Within ωB97M-V/C-PCM//B3LYP-D4, acid hydrolysis of the Ge–Se bond in the GeSe cluster model GeH2(OH)-SeGeH3 by aqueous H3O⁺ (explicit solvation by 3 further H2O, 1 mol dm⁻³ etchant, by an associative mechanism) (remark: this method missed its lab check; the vibrations don't confirm a saddle; probably too high, as the hydronium must stay beside the bond) is found to have a ΔG of TS2 vs. separated reactants (Ge–O formation, 25 °C) of 123.3 kJ mol⁻¹. the aqueous-phase reaction of H3PO4, aided by H3O⁺, with the silicon nitride model compound Si(NHSiH3)F2-NHSiH3 to break the Si–N bond (3 additional explicit water molecules, 1 M preassociated etchant, associative pathway) was studied in ωB97M-V/C-PCM//B3LYP-D4 (remark: this method missed its lab check; the vibrations don't confirm a saddle), where its free energy of the second transition state (Si–N bond breaking) relative to the isolated reactants at 25 °C equals 31.9 kJ mol⁻¹.